First-principles data

- aluminum (Al) (space group #225), (111) cleavage with Cu replacing Al atoms at the fracture plane, 3.63 Cu atoms/nm² (1 per 4 primitive surface cells), charge-neutral supercell, cleaved between atomic layers 2.30 Å apart: r2SCAN (remark: not checked against measurements) change in the rigid work of separation per Cu atom (from the pure crystal's) 0.15 eV, peak traction (in rigid separation) 14.5 GPa, relative change in the peak traction (from the pure crystal's) 6.3 %